First-principles data

1. Cu2HfTe3 in C2/m: DFT (r2SCAN) ε(0) 17.8
2. NiPtS4 in P2/m, calculated at 300 K: r2SCAN+rVV10 ω at 50% κ_ph accumulation (100 nm grains) 98 cm⁻¹, ω at 90% κ_ph accumulation (100 nm grains) 186 cm⁻¹
3. YScF6 in Fm-3m, electrons: r2SCAN with spin–orbit coupling peak τ-scaled power factor σS²/τ at room temperature 34 ×10¹⁰ W/(m K² s), peak τ-scaled power factor σS²/τ at 600 K 50 ×10¹⁰ W/(m K² s), peak τ-scaled power factor σS²/τ at 900 K 48 ×10¹⁰ W/(m K² s)
4. NpCl4 (neptunium tetrachloride) in I4_1/amd: r2SCAN+rVV10 and HSE06 wavenumber of the highest-lying longitudinal polar phonon 301 cm⁻¹
5. alpha-tin telluride: r2SCAN+rVV10 E_form -0.28 eV atom⁻¹ [measured: SnTe (Fm-3m): formation enthalpy -61.3 kJ/mol (298 K)]
6. MgIn2O4 (magnesium indium oxide) in Imma, mobile electrons: r2SCAN with spin–orbit coupling Seebeck coefficient α for a doping density of 1e+18/cm³ at 600 K -404 μV K⁻¹, Seebeck coefficient α for a doping density of 1e+19/cm³ at 600 K -214 μV K⁻¹, Seebeck coefficient α for a doping density of 1e+20/cm³ at 600 K -72 μV K⁻¹
7. PtGeS4 in C2/m: r2SCAN+rVV10 root-mean-square displacement of Pt along one axis at 0 K 0.027 angstrom, root-mean-square displacement of Ge along one axis at 0 K 0.040 angstrom, root-mean-square displacement of S along one axis at 0 K 0.047 angstrom
8. rock-salt scandium arsenide in Fm-3m, free holes: r2SCAN with spin–orbit coupling (remark: The undoped crystal's own electrons and holes change the coefficient by 10 μV/K or more up to 10²¹ per cm³ at 300 K, up to 10²¹ at 600 K and up to 10²¹ at 900 K, and the second set's often at heavier doping and lower temperature too. Those values, of which some even have their sign reversed, hang on the overlap, and on giving electrons and holes the same relaxation time. r2SCAN can close a real gap. HSE06 gives these bands no gap) Seebeck coefficient α for a doping density of 1e+18/cm³ at 600 K -10 μV K⁻¹, Seebeck coefficient α for a doping density of 1e+19/cm³ at 600 K -10 μV K⁻¹, Seebeck coefficient α for a doping density of 1e+20/cm³ at 600 K -9 μV K⁻¹, Seebeck coefficient α for a doping density of 1e+21/cm³ at 600 K 0 μV K⁻¹
9. Cu2ScO4 in C2/c: DFT (r2SCAN) calculated bandgap energy 0.46 eV
10. Pd2Si (palladium silicide) in Pnma: DFT (r2SCAN) largest phonon frequency in the Brillouin zone 420 cm⁻¹, centroid of the phonon DOS 190 cm⁻¹, θ_D (from mean phonon frequency) 365 K, width of the largest phonon bandgap 39 cm⁻¹, zero-point energy (ZPE) 35.4 meV per atom, specific heat at constant volume at 298 K 0.285 J/(g K) [measured: Pd2Si (P-62m): Debye temperature 337 K (calorimetric, low-temperature specific heat)]
11. RbYTe2 in P6_3/mmc: r2SCAN+rVV10 vibrational Helmholtz energy A_vib at 50 K 17 meV per atom, vibrational Helmholtz energy A_vib at 100 K 9 meV per atom, vibrational Helmholtz energy A_vib at 200 K -21 meV per atom, vibrational Helmholtz energy A_vib at 298 K -63 meV per atom, vibrational Helmholtz energy A_vib at 600 K -236 meV per atom, vibrational Helmholtz energy A_vib at 1000 K -526 meV per atom
12. Ga2CrS4 in P-1: r2SCAN+rVV10 centroid of the Ga-projected phonon DOS 176 cm⁻¹, centroid of the Cr-projected phonon DOS 178 cm⁻¹, centroid of the S-projected phonon DOS 256 cm⁻¹